Compound & Space group & System & experiment & Method & Remark & Result \\
\hline
InSc$_2$Y$_2$N$_5$ & I4/mmm & - & - & LDA & doubtful: the gap is so narrow that the bands may be inverted & electron effective mass 0.23 mₑ \\
(100)-oriented NiBaS$_2$ surface & P4/nmm & film thickness 4.3 Å & - & PBEsol & - & mean distance to the closest neighbouring atom 2.385 Å; height difference between the highest and lowest nuclei in the film 2.467 Å; closest atom–atom distance 2.191 Å \\
tetragonal CeCu2Ge2(100) surface & #139 & d_slab = 4.2 Å & - & PBEsol & doubtful & WF 3.99 eV \\
monoclinic ordered BiSbSe0.5S0.5Te2 & No. 8 & 2D sheet, 1L nanosheet & - & PBE+D3(BJ) & - & enthalpy of formation -0.14 eV/atom \\
(11$\bar{2}$0)-oriented Si$_2$CGe surface & P3m1 & film thickness 3.4 Å & - & LDA & - & VBM depth below vacuum 4.98 eV \\
HfSTe & P3m1 & neutral Te monovacancy (site 4 of 4), relative to the pure elements, supercell of 36 atoms & - & PBEsol & doubtful: it includes the strain energy of another functional's geometry & defect formation enthalpy ΔH$_f$ 2.45 eV \\
MoWTa$_2$S$_8$ & Cm & - & - & LDA & doubtful: it includes the strain energy of another functional's geometry & enthalpy of formation -1.15 eV/atom \\
(11$\bar{2}$0)-oriented GaAuSTe surface & R3m & film thickness 8.5 Å & - & CHGNet 0.3.0 (machine-learned potential) & - & surface energy γ -0.13 J/m2 \\
(110)-oriented zincblende zinc sulfide surface & F$\bar{4}$3m & film thickness 9.6 Å & - & RPBE & doubtful: it includes the strain energy of another functional's geometry & surface energy γ 0.40 J/m2 \\
(100)-oriented CoFeSi$_2$ surface & P2$_1$ & film thickness 4.4 Å & - & LDA & doubtful: it includes the strain energy of another functional's geometry & surface energy γ 2.81 J/m2 \\
ZnMg$_3$La$_4$ & Im$\bar{3}$m & neutral La monovacancy, 32-atom supercell & - & PBE & - & density of states within about 0.4 eV of the Fermi energy 1.058 states/eV per atom \\
(110)-oriented VTaC$_2$ surface & P4/mmm & film thickness 4.3 Å & - & r²SCAN & - & density of states within about 0.2 eV of the Fermi energy 0.448 states/eV per atom \\
SnSSe & P6$_3$mc & nanosheet, 2-layer & - & optB86b-vdW & doubtful & E$_{vac}$ − E$_{CBM}$ 5.70 eV \\
2H-tungsten diselenide & - & ε$_{biaxial}$ = +4.5%, strain plane (0001) & unstrained WSe2 (2H, P63/mmc): a = 3.286 Å & rev-vdW-DF2 & - & cell parameter a 3.428 Å; unit-cell edge length c 12.87 Å \\
Hf3S5Se & Cm & sheet, 1 layer & - & vdW-DF-cx & doubtful & E$_{vac}$ − E$_{CBM}$ 5.20 eV \\
(100)-oriented SnSrP surface & P4/nmm & film thickness 10.8 Å & - & SevenNet-l3i5 (machine-learned potential) & - & surface energy γ 0.58 J/m2 \\
HfPdSi & Pnma & Ge substituting for Si, 1 in 8 & - & MACE-MPA-0 (machine-learned potential) & - & substitution energy E$_{sub}$ 0.39 eV \\
InAl$_2$B$_3$N$_6$ & Cm & - & - & PBE & doubtful & directionally averaged hole effective mass (harmonic mean) 0.847 mₑ \\
CdGe3S4 & R3m & - & - & MACE-MPA-0 (machine-learned potential) & - & C$_{44}$ 6.10 GPa; max. Γ phonon freq. (computed cell) 224.6 1/cm; VRH Poisson's ratio 0.324; speed of sound (longitudinal, polycrystalline) 2.696 km/s; transverse elastic wave velocity in the polycrystal 1.377 km/s; θ$_D$^el 163.1 K \\
CoPtOSe & R3m & - & - & revPBE & doubtful: it includes the strain energy of another functional's geometry & enthalpy of formation -0.14 eV/atom \\
α-quartz GeO2 & P3121 & N substituting for O, 1 in 18 & - & PBEsol & - & net spin magnetic moment per cell 1 Bohr magnetons \\
CdMgSSe & P3m1 & (11-20) surface, 4.2 Å film & - & PBE & doubtful: it includes the strain energy of another functional's geometry & surface energy γ 0.38 J/m2 \\
Sn$_2$Si$_2$CGe$_3$ & R3m & substitutional As impurity at the Ge site (site 1 of 3), sublattice concentration 1/12 & - & PBEsol & - & cell parameter a 3.926 Å; unit-cell edge length c 38.80 Å; average distance from the impurity site to the 4 nearest atoms 2.524 Å; volume change per atom 0.209 % \\
TiHfSSe$_3$ & P3m1 & neutral S monovacancy, 24-atom supercell & - & optB88-vdW & - & density of states within about 0.4 eV of the Fermi energy 0.367 states/eV per atom \\
Al$_6$NbTa & Cmmm & substitutional W impurity at the Nb site, 1-in-4 doping, with -0.75% equibiaxial strain parallel to (010), a {001} plane of the underlying tetragonal lattice & - & PBEsol & - & cell parameter a 5.370 Å; unit-cell parameter b 8.514 Å; unit-cell edge length c 5.370 Å; average distance from the impurity site to the 12 nearest atoms 2.789 Å; volume change per atom -0.529 % \\
NbMoC2 & P-3m1 & - & - & AM05 & - & density of states within about 0.4 eV of the Fermi energy 0.621 states/eV per atom \\
(010)-oriented NiPtSi$_2$ surface & Pmn2$_1$ & film thickness 10.7 Å & - & PBE & - & computed band gap 0.00 eV \\
SnWS$_3$Se & - & nanosheet & - & PBE & - & density of states within about 0.4 eV of the Fermi energy 0.335 states/eV per atom \\
SnPbTe$_2$ & - & (110) slab, around 10 Å thick, {100} surface in the parent cubic setting, substitutional Cd on the outermost Sn sites & - & PBEsol & - & mean distance to the closest neighbouring atom 3.081 Å; thickness between the outermost atoms 6.447 Å; substituent–host nearest-neighbor distance in the film 2.912 Å \\
InAlSc$_2$N$_4$ & Cm & - & - & LDA & - & directionally averaged hole effective mass (harmonic mean) 0.513 mₑ \\
InScN$_2$ & Pmm2 & neutral Sc-on-In antisite defect (site 1 of 3), relative to the pure elements, supercell of 24 atoms & - & AM05 & doubtful: it includes the strain energy of another functional's geometry & defect formation enthalpy ΔH$_f$ -4.51 eV \\
MoFe2B4 & Immm & (001) surface, 12.5 Å film & - & r²SCAN & - & density of states within about 0.2 eV of the Fermi energy 0.358 states/eV per atom; spin polarisation near the Fermi level -39.85 %; maximum atom-resolved spin moment 2.112 Bohr magnetons \\